{"formula": "formation of surface-bound Al(Me-amd) and CH₃CH(CH₂)CH₃ species from adsorbed Al(CH₃CH(CH₂)CH₃)(Me-amd) on the Al/Ni-terminated NiAl(110) facet", "case": "Me-amd: N,N'-dimethylacetamidinate", "xc": "harmonic transition-state theory on optB88-vdW//rev-vdW-DF2", "remark": "the same calculation in rev-vdW-DF2 missed its lab check on barriers", "log₁₀ of the forward rate constant k_f (s⁻¹) at 200 °C": 4.2, "log₁₀ of the forward rate constant k_f (s⁻¹) at 300 °C": 5.8, "log₁₀ of the forward rate constant k_f (s⁻¹) at 400 °C": 7.0, "base-10 logarithm of the per-site reverse rate constant in s⁻¹ at 300 °C and unit coverages": 11.0}
{"formula": "reaction Ru(EtCp)2* → Ru(cyclo[C(CHCH3)CHCHCHCH])(EtCp)* + H* on Ru(0001) precovered with 3.8 NH per nm²", "case": "1.59 nm² of surface per periodic cell", "xc": "harmonic transition-state theory on optB88-vdW//rev-vdW-DF2", "remark": "the same calculation in rev-vdW-DF2 missed its lab check on clean surfaces' barriers; may be too fast, as any rise to the separated fragments isn't counted", "log₁₀ of the forward rate constant k_f (s⁻¹) at 200 °C": 5.8, "log₁₀ of the forward rate constant k_f (s⁻¹) at 300 °C": 7.0, "log₁₀ of the forward rate constant k_f (s⁻¹) at 400 °C": 7.9}
{"formula": "surface step H₂* + O* → OH* + H* on an Mo(110) slab carrying 8.0 preadsorbed O atoms per nm²", "case": "1.12 nm² of surface per periodic cell", "xc": "harmonic transition-state theory on r²SCAN+rVV10//rev-vdW-DF2", "remark": "the same calculation in rev-vdW-DF2 missed its lab check on clean surfaces' barriers; the layer rearranges into a higher form than its reference, and a lower one may exist", "log10 of the forward rate coefficient in s⁻¹ per surface site at 200 °C, for unit coverages of the reactants": 2.6, "log10 of the forward rate coefficient in s⁻¹ per surface site at 300 °C, for unit coverages of the reactants": 4.0, "log10 of the forward rate coefficient in s⁻¹ per surface site at 400 °C, for unit coverages of the reactants": 4.9, "base-10 logarithm of the per-site reverse rate constant in s⁻¹ at 300 °C and unit coverages": 4.2}
{"formula": "surface decomposition of CH₂C(CH₂)N* to CH₂C(CH)N* + H* on the Al termination of θ-CuAl₂(001)", "xc": "harmonic transition-state theory on rev-vdW-DF2", "remark": "this method missed its lab check on barriers; the surface itself rearranges", "log₁₀ of the forward rate constant k_f (s⁻¹) at 200 °C": -6.0, "log₁₀ of the forward rate constant k_f (s⁻¹) at 300 °C": -2.6, "log₁₀ of the forward rate constant k_f (s⁻¹) at 400 °C": -0.3, "base-10 logarithm of the per-site reverse rate constant in s⁻¹ at 300 °C and unit coverages": 5.3}
{"formula": "reaction Ni(CO)* → Ni* + CO* on Ni/Si-terminated NiSi(111) precovered with 13.0 Si per nm²", "case": "1.16 nm² of surface per periodic cell", "xc": "harmonic transition-state theory on rev-vdW-DF2", "remark": "this method missed its lab check on clean surfaces' barriers; only an estimate, as no saddle converged", "log₁₀ of the forward rate constant k_f (s⁻¹) at 200 °C": -4.0, "log₁₀ of the forward rate constant k_f (s⁻¹) at 300 °C": -1.1, "log₁₀ of the forward rate constant k_f (s⁻¹) at 400 °C": 0.8, "base-10 logarithm of the per-site reverse rate constant in s⁻¹ at 300 °C and unit coverages": 8.4}
{"formula": "the reaction Ni(CH2CHCH2)(Cp)* → Ni(CH2CCH2)(Cp)* + H* on Ni-terminated δ-Ni2Si(100) (axes b < a < c)", "xc": "harmonic transition-state theory on rev-vdW-DF2", "remark": "this method missed its lab check on barriers; the barrier may be too low, as DFT didn't follow the whole path; DFT didn't follow the whole path", "log₁₀ of the forward rate constant k_f (s⁻¹) at 200 °C": -1.0, "log₁₀ of the forward rate constant k_f (s⁻¹) at 300 °C": 1.5, "log₁₀ of the forward rate constant k_f (s⁻¹) at 400 °C": 3.3, "base-10 logarithm of the per-site reverse rate constant in s⁻¹ at 300 °C and unit coverages": 3.4, "common logarithm of the reaction probability per molecule striking the surface from the gas at 300 °C": 0.0}
{"formula": "SiIOCH₃* → SiOCH₃* + I* on the Si-terminated NbSi₂(10-12) surface", "xc": "harmonic transition-state theory on RPBE//rev-vdW-DF2", "remark": "the surface itself rearranges", "log₁₀ of the forward rate constant k_f (s⁻¹) at 200 °C": 13.0, "log₁₀ of the forward rate constant k_f (s⁻¹) at 300 °C": 13.1, "log₁₀ of the forward rate constant k_f (s⁻¹) at 400 °C": 13.1}
{"formula": "surface reaction HCOOH_ads → COOH_ads + H_ads on single-crystal Ni(111)", "xc": "harmonic transition-state theory on RPBE//rev-vdW-DF2", "log₁₀ of the forward rate constant k_f (s⁻¹) at 200 °C": 5.8, "log₁₀ of the forward rate constant k_f (s⁻¹) at 300 °C": 7.0, "log₁₀ of the forward rate constant k_f (s⁻¹) at 400 °C": 7.8, "base-10 logarithm of the per-site reverse rate constant in s⁻¹ at 300 °C and unit coverages": 5.2, "common logarithm of the reaction probability per molecule striking the surface from the gas at 300 °C": -9.2}
{"formula": "the reaction IrI* → Ir* + I* on Si-terminated IrSi(011) (axes b < a < c)", "xc": "harmonic transition-state theory on optB88-vdW//rev-vdW-DF2", "remark": "the same calculation in rev-vdW-DF2 missed its lab check on barriers", "log₁₀ of the forward rate constant k_f (s⁻¹) at 200 °C": 6.9, "log₁₀ of the forward rate constant k_f (s⁻¹) at 300 °C": 7.8, "log₁₀ of the forward rate constant k_f (s⁻¹) at 400 °C": 8.5, "base-10 logarithm of the per-site reverse rate constant in s⁻¹ at 300 °C and unit coverages": 12.4}
{"formula": "surface dissociation step Al(CH₃)Cl* + * → Al(CH₃)* + Cl* on Al/Ir-terminated IrAl(110)", "xc": "harmonic transition-state theory on rev-vdW-DF2", "remark": "this method missed its lab check on barriers", "log₁₀ of the forward rate constant k_f (s⁻¹) at 200 °C": 10.5, "log₁₀ of the forward rate constant k_f (s⁻¹) at 300 °C": 10.8, "log₁₀ of the forward rate constant k_f (s⁻¹) at 400 °C": 11.1, "base-10 logarithm of the per-site reverse rate constant in s⁻¹ at 300 °C and unit coverages": 11.0}
{"formula": "cyclo[C(CH₂CH₃)(SiI₂)CHCHCHCH](ads) → cyclo[C(CH₂CH₃)(SiI)CHCHCHCH](ads) + I(ads) on the mixed Ru/Si-terminated (110) surface of CsCl-structured RuSi", "xc": "harmonic transition-state theory on optB88-vdW//rev-vdW-DF2", "remark": "the same calculation in rev-vdW-DF2 missed its lab check on barriers", "log₁₀ of the forward rate constant k_f (s⁻¹) at 200 °C": 7.2, "log₁₀ of the forward rate constant k_f (s⁻¹) at 300 °C": 7.8, "log₁₀ of the forward rate constant k_f (s⁻¹) at 400 °C": 8.3, "base-10 logarithm of the per-site reverse rate constant in s⁻¹ at 300 °C and unit coverages": 8.4}
{"formula": "the reaction SiClI* → SiCl* + I* on Si-terminated ZrSi2(021) (axes c < a < b)", "xc": "harmonic transition-state theory on r²SCAN+rVV10//rev-vdW-DF2", "remark": "the same calculation in rev-vdW-DF2 missed its lab check on barriers", "log₁₀ of the forward rate constant k_f (s⁻¹) at 200 °C": 10.3, "log₁₀ of the forward rate constant k_f (s⁻¹) at 300 °C": 10.7, "log₁₀ of the forward rate constant k_f (s⁻¹) at 400 °C": 11.0, "base-10 logarithm of the per-site reverse rate constant in s⁻¹ at 300 °C and unit coverages": 1.1}
{"formula": "surface dissociation step CH₃CHCH₂* + * → CH₃CCH₂* + H* on Al/Rh-terminated RhAl(110)", "xc": "harmonic transition-state theory on rev-vdW-DF2", "remark": "this method missed its lab check on barriers", "log₁₀ of the forward rate constant k_f (s⁻¹) at 200 °C": 5.3, "log₁₀ of the forward rate constant k_f (s⁻¹) at 300 °C": 6.6, "log₁₀ of the forward rate constant k_f (s⁻¹) at 400 °C": 7.5, "base-10 logarithm of the per-site reverse rate constant in s⁻¹ at 300 °C and unit coverages": 8.9, "common logarithm of the reaction probability per molecule striking the surface from the gas at 300 °C": -2.1}
{"formula": "surface reaction Al(N(CH₃)₂)3(ads) + ScI₃(ads) → Al(N(CH₃)₂)3I(ads) + ScI₂(ads) on Al/Sc-terminated Al₃Sc(111)", "xc": "harmonic transition-state theory on optB88-vdW//rev-vdW-DF2", "remark": "the same calculation in rev-vdW-DF2 missed its lab check on barriers", "log10 of the forward rate coefficient in s⁻¹ per surface site at 200 °C, for unit coverages of the reactants": -1.2, "log10 of the forward rate coefficient in s⁻¹ per surface site at 300 °C, for unit coverages of the reactants": 1.1, "log10 of the forward rate coefficient in s⁻¹ per surface site at 400 °C, for unit coverages of the reactants": 2.7, "base-10 logarithm of the per-site reverse rate constant in s⁻¹ at 300 °C and unit coverages": 12.2}
{"formula": "surface reaction CH₃C(CH₃)OH_ads → CH₃C(CH₂)OH_ads + H_ads on single-crystal Rh(111)", "xc": "harmonic transition-state theory on RPBE//rev-vdW-DF2", "log₁₀ of the forward rate constant k_f (s⁻¹) at 200 °C": 7.2, "log₁₀ of the forward rate constant k_f (s⁻¹) at 300 °C": 8.2, "log₁₀ of the forward rate constant k_f (s⁻¹) at 400 °C": 8.9, "base-10 logarithm of the per-site reverse rate constant in s⁻¹ at 300 °C and unit coverages": 6.7}
{"formula": "cleavage of adsorbed SiI₃OCH(CH₃)₂ into adsorbed SiI₂OCH(CH₃)₂ and one I adatom on the Si-terminated (021) face of TiSi₂ in the C49 structure (lattice constants ordered a < c < b)", "xc": "harmonic transition-state theory on RPBE//rev-vdW-DF2", "remark": "the reactant is unbound in this method, so this means little", "log₁₀ of the forward rate constant k_f (s⁻¹) at 200 °C": 11.8, "log₁₀ of the forward rate constant k_f (s⁻¹) at 300 °C": 11.9, "log₁₀ of the forward rate constant k_f (s⁻¹) at 400 °C": 12.0}
{"formula": "surface reaction CH₃CH₂CH₂_ads → CH₃CHCH₂_ads + H_ads on single-crystal W(110)", "xc": "harmonic transition-state theory on RPBE//rev-vdW-DF2", "log₁₀ of the forward rate constant k_f (s⁻¹) at 200 °C": 10.8, "log₁₀ of the forward rate constant k_f (s⁻¹) at 300 °C": 11.2, "log₁₀ of the forward rate constant k_f (s⁻¹) at 400 °C": 11.5, "base-10 logarithm of the per-site reverse rate constant in s⁻¹ at 300 °C and unit coverages": 5.9}
{"formula": "the reaction SiHI2* → SiI2* + H* on Co/Si-terminated CoSi2(110)", "xc": "harmonic transition-state theory on RPBE//rev-vdW-DF2", "log₁₀ of the forward rate constant k_f (s⁻¹) at 200 °C": 12.7, "log₁₀ of the forward rate constant k_f (s⁻¹) at 300 °C": 12.8, "log₁₀ of the forward rate constant k_f (s⁻¹) at 400 °C": 12.9}
{"formula": "SiF₂CH₃* fragmentation step giving CH₃* + SiF₂* on a CoSi(100) slab with an Co/Si mixed termination", "xc": "harmonic transition-state theory on RPBE//rev-vdW-DF2", "log₁₀ of the forward rate constant k_f (s⁻¹) at 200 °C": 3.3, "log₁₀ of the forward rate constant k_f (s⁻¹) at 300 °C": 4.9, "log₁₀ of the forward rate constant k_f (s⁻¹) at 400 °C": 6.0, "base-10 logarithm of the per-site reverse rate constant in s⁻¹ at 300 °C and unit coverages": 8.4}
{"formula": "reaction Mo(Cp)* + H* → Mo* + CpH* on Si-terminated hexagonal MoSi2(10-11)", "xc": "harmonic transition-state theory on rev-vdW-DF2", "remark": "this method missed its lab check on barriers; only an estimate, as no saddle converged", "log10 of the forward rate coefficient in s⁻¹ per surface site at 200 °C, for unit coverages of the reactants": -20.4, "log10 of the forward rate coefficient in s⁻¹ per surface site at 300 °C, for unit coverages of the reactants": -14.5, "log10 of the forward rate coefficient in s⁻¹ per surface site at 400 °C, for unit coverages of the reactants": -10.3, "base-10 logarithm of the per-site reverse rate constant in s⁻¹ at 300 °C and unit coverages": 3.5}
{"formula": "dissociation of adsorbed SiF₂CH₃ into SiFCH₃* and F* on Si-terminated t-WSi₂(112) (tetragonal)", "xc": "harmonic transition-state theory on r²SCAN+rVV10//rev-vdW-DF2", "remark": "the same calculation in rev-vdW-DF2 missed its lab check on barriers; no saddle, as the path falls straight to the products", "log₁₀ of the forward rate constant k_f (s⁻¹) at 200 °C": 9.1, "log₁₀ of the forward rate constant k_f (s⁻¹) at 300 °C": 9.7, "log₁₀ of the forward rate constant k_f (s⁻¹) at 400 °C": 10.0, "base-10 logarithm of the per-site reverse rate constant in s⁻¹ at 300 °C and unit coverages": 7.6}
{"formula": "surface dissociation step CH₂CHCHCH₂* + * → CH₂CHCHCH* + H* on N/Ti-terminated TiN(100)", "xc": "harmonic transition-state theory on optB88-vdW//rev-vdW-DF2", "remark": "the same calculation in rev-vdW-DF2 missed its lab check on barriers", "log₁₀ of the forward rate constant k_f (s⁻¹) at 200 °C": -6.9, "log₁₀ of the forward rate constant k_f (s⁻¹) at 300 °C": -3.3, "log₁₀ of the forward rate constant k_f (s⁻¹) at 400 °C": -0.7, "base-10 logarithm of the per-site reverse rate constant in s⁻¹ at 300 °C and unit coverages": 7.0, "common logarithm of the reaction probability per molecule striking the surface from the gas at 300 °C": -10.4}
{"formula": "Al(CH₃CH(CH₂)CH₃)2* + Ti(CH₃)Cl₃* → Al(CH₃CH(CH₂)CH₃)2Cl* + Ti(CH₃)Cl₂* on the Al-terminated γ-TiAl(110) surface", "xc": "harmonic transition-state theory on rev-vdW-DF2", "remark": "this method missed its lab check on barriers; only an estimate, as no saddle converged", "log10 of the forward rate coefficient in s⁻¹ per surface site at 200 °C, for unit coverages of the reactants": 8.0, "log10 of the forward rate coefficient in s⁻¹ per surface site at 300 °C, for unit coverages of the reactants": 8.9, "log10 of the forward rate coefficient in s⁻¹ per surface site at 400 °C, for unit coverages of the reactants": 9.6, "base-10 logarithm of the per-site reverse rate constant in s⁻¹ at 300 °C and unit coverages": 11.5}
{"formula": "reaction Ta(CH₃)₃Cl* + AlH(CH₃)₂Cl* → TaH(CH₃)₃Cl* + Al(CH₃)₂Cl* on the Al-terminated Al₃Ta(110) surface", "xc": "harmonic transition-state theory on optB88-vdW//rev-vdW-DF2", "remark": "the same calculation in rev-vdW-DF2 missed its lab check on barriers", "log10 of the forward rate coefficient in s⁻¹ per surface site at 200 °C, for unit coverages of the reactants": 1.0, "log10 of the forward rate coefficient in s⁻¹ per surface site at 300 °C, for unit coverages of the reactants": 2.8, "log10 of the forward rate coefficient in s⁻¹ per surface site at 400 °C, for unit coverages of the reactants": 4.1, "base-10 logarithm of the per-site reverse rate constant in s⁻¹ at 300 °C and unit coverages": 4.5}
{"formula": "reaction Ir(Cp)* + H* → Ir* + CpH* on Ir(111)", "xc": "harmonic transition-state theory on rev-vdW-DF2", "remark": "this method missed its lab check on barriers; the saddle is only one stage's, and another may be higher; DFT didn't follow the whole path", "log10 of the forward rate coefficient in s⁻¹ per surface site at 200 °C, for unit coverages of the reactants": -14.8, "log10 of the forward rate coefficient in s⁻¹ per surface site at 300 °C, for unit coverages of the reactants": -10.2, "log10 of the forward rate coefficient in s⁻¹ per surface site at 400 °C, for unit coverages of the reactants": -6.9, "base-10 logarithm of the per-site reverse rate constant in s⁻¹ at 300 °C and unit coverages": 0.8}
{"formula": "Al(CH₃)Cl₂* dissociation into AlCl₂* and CH₃* on Cu(111)", "xc": "harmonic transition-state theory on RPBE//rev-vdW-DF2", "log₁₀ of the forward rate constant k_f (s⁻¹) at 200 °C": 4.6, "log₁₀ of the forward rate constant k_f (s⁻¹) at 300 °C": 6.0, "log₁₀ of the forward rate constant k_f (s⁻¹) at 400 °C": 7.0, "base-10 logarithm of the per-site reverse rate constant in s⁻¹ at 300 °C and unit coverages": 10.3, "common logarithm of the reaction probability per molecule striking the surface from the gas at 300 °C": -9.9}
{"formula": "the reaction CH4* → CH3* + H* on Si-terminated NiSi2(111)", "xc": "harmonic transition-state theory on rev-vdW-DF2", "remark": "this method missed its lab check on barriers", "log₁₀ of the forward rate constant k_f (s⁻¹) at 200 °C": -5.5, "log₁₀ of the forward rate constant k_f (s⁻¹) at 300 °C": -2.8, "log₁₀ of the forward rate constant k_f (s⁻¹) at 400 °C": -0.8, "base-10 logarithm of the per-site reverse rate constant in s⁻¹ at 300 °C and unit coverages": -3.9, "common logarithm of the reaction probability per molecule striking the surface from the gas at 300 °C": -14.1}
{"formula": "SiHBr* → SiBr* + H* on the Si-terminated TaSi₂(10-12) surface", "xc": "harmonic transition-state theory on rev-vdW-DF2", "remark": "this method missed its lab check on barriers; the surface itself rearranges", "log₁₀ of the forward rate constant k_f (s⁻¹) at 200 °C": 12.5, "log₁₀ of the forward rate constant k_f (s⁻¹) at 300 °C": 12.6, "log₁₀ of the forward rate constant k_f (s⁻¹) at 400 °C": 12.7}
{"formula": "formation of HfCl₃* and HCl* from HfCl₄* and H* on the silicon-terminated HfSi(210) surface (indexed with b < c < a)", "xc": "harmonic transition-state theory on RPBE//rev-vdW-DF2", "remark": "a reactant or product has no intact minimum", "log10 of the forward rate coefficient in s⁻¹ per surface site at 200 °C, for unit coverages of the reactants": -5.6, "log10 of the forward rate coefficient in s⁻¹ per surface site at 300 °C, for unit coverages of the reactants": -2.1, "log10 of the forward rate coefficient in s⁻¹ per surface site at 400 °C, for unit coverages of the reactants": 0.3}
{"formula": "SiH₂* → SiH* + H* on the Si-terminated Mo₃Si(110) surface", "xc": "harmonic transition-state theory on RPBE//rev-vdW-DF2", "log₁₀ of the forward rate constant k_f (s⁻¹) at 200 °C": 10.1, "log₁₀ of the forward rate constant k_f (s⁻¹) at 300 °C": 10.7, "log₁₀ of the forward rate constant k_f (s⁻¹) at 400 °C": 11.1}
{"formula": "step in which adsorbed CH₃C and adsorbed O react to give adsorbed CH₂C and adsorbed OH on Pt(111)", "xc": "harmonic transition-state theory on RPBE//rev-vdW-DF2", "log10 of the forward rate coefficient in s⁻¹ per surface site at 200 °C, for unit coverages of the reactants": -2.9, "log10 of the forward rate coefficient in s⁻¹ per surface site at 300 °C, for unit coverages of the reactants": -0.1, "log10 of the forward rate coefficient in s⁻¹ per surface site at 400 °C, for unit coverages of the reactants": 1.8, "base-10 logarithm of the per-site reverse rate constant in s⁻¹ at 300 °C and unit coverages": 4.3}